First-principles data

According to r²SCAN, a (010)-cut slab of CrAs (~7 Å thick, outermost As replaced by Sb) has a density of states within about 0.2 eV of the Fermi energy of 0.489 states/eV per atom, an electron spin polarization in an energy window around E<sub>F</sub> of 14.48 % and a maximum local spin moment of 3.497 μB.